Simulation summary

phonons alone in r2SCAN, at 300 K predicts that Ru2AlSi (ruthenium aluminum silicide) (space group #225) has a mean free path of electrons at 300 K in r2SCAN of 18.3 nm.
r2SCAN+rVV10 predicts that Tl2BaSe2 (thallium barium selenide) (space group #166) has a hole mass in the heaviest direction of 0.41 mₑ, a holes' distance to the next band at their edge of 1.21 eV, an electrons' least distance to the next band, among the states near their edge of 0.57 eV, a holes' least distance to the next band, among the states near their edge of 1.10 eV, a distance from the electrons' edge to the other spin's of 0.00 eV and a distance from the holes' edge to the other spin's of 0.00 eV.
r²SCAN predicts that KNa2TaSe4 (potassium sodium tantalum selenide) (space group #121) has a calculated band gap of 2.34 eV.
r2SCAN+D4 predicts that TaIBr3 (space group #71) has an energy of formation of -0.93 eV/atom.
rev-vdW-DF2 predicts that YSbTe (space group #129) has a volume of 27.9 Å³/atom.
r²SCAN gives CsZr2Te6 (cesium zirconium telluride) (space group #71) (wavelength: 633, thickness: 10) a least plasma energy over polarisations of 0.42 eV, a reflectance at 633 nm of 33 %, a plasmonic quality −ε1/ε2 at 633 nm of 0.00, a lightness L* of 64, a redness a* of 2 and a yellowness b* of -2.
r2SCAN+rVV10 predicts that HoCCl (space group #12) has a mean plasma frequency within the layers of 4.97 eV.
r2SCAN+rVV10 predicts that Li4O(SO4) (space group #216) has an energy of formation of -1.97 eV/atom.